Crystal & Symmetry & System & Theory & Remark & Result \\
\hline
CuPt-ordered AlGaAs2 & - & +3% axial strain in the [1-100] direction & DFT-LDA & - & softest optical mode frequency at q = 0 (negative if unstable) 63.85 cm^-1 \\
Ta2NbWAl12 & Pmmm & - & DFT (PBEsol) & without LO-TO splitting & highest phonon wavenumber at q = 0 (without LO–TO splitting) 382 cm^-1 \\